Calculated properties

| Formula | Symmetry | Functional | Remark | Result |
|---|---|---|---|---|
| RhCuF6 | P-3, trigonal | r²SCAN | doubtful: the run may have ended in a false, metastable or unconverged electronic or spin state | net magnetic moment μ 0.17 μB/atom |
| Hf3TaSe8 | P-3m1 | TPSS | - | density of states within about 0.4 eV of the Fermi energy 0.247 states/eV per atom |